Calculated properties

Br6 Na1 Rb2 Yb1 (Fm-3m) by r2SCAN+rVV10 → absolute value of the spin moment μ_S at the Yb site (SOC included) 0.75 Bohr magnetons
Cl3 Ho1 N1 Tb1 (C2/m) by r2SCAN+rVV10 → m_h* along b 0.78 mₑ
Ge2 Ni6 Y3 (Im-3m) by r2SCAN → mean Bader charge on yttrium atoms 1.51 e, mean Bader charge on nickel atoms -0.48 e, mean Bader charge on germanium atoms -0.70 e
Br4 Mn1 (P2/c) by HSE06 → maximum absolute site-projected moment within Mn spheres 3.58 Bohr magnetons, maximum absolute site-projected moment within Br spheres 0.16 Bohr magnetons